DFT results

The point defect V_{Pd}⁰ (12-fold site) in MnPd₅Bi (P4/mmm, #123) (28-atom simulation cell) was studied in PBEsol, where its average outward displacement of the defect's nearest neighbors equals -0.044 Å and its largest displacement of a host atom equals 0.075 Å.
The point defect V_{N}⁰ in Ca₂NI (P6₃/mmc, #194) (32-atom simulation cell) was studied in r2SCAN, where its average outward displacement of the defect's nearest neighbors equals 0.143 Å and its largest displacement of a host atom equals 0.144 Å.
Within r2SCAN, the point defect Ti_{Al}⁰ in TiAlTa₂C₄ (P2/m, #10) (32-atom simulation cell) is found to have an average outward displacement of the defect's nearest neighbors of 0.011 Å and a largest displacement of a host atom of 0.022 Å.
Within PBEsol, a neutral Fe vacancy (next to 4 Fe and 4 Ti) in TiFe2Ir (F-43m) (32-atom cell) is found to have an average outward displacement of the defect's nearest neighbors of -0.046 Å and a largest displacement of a host atom of 0.089 Å.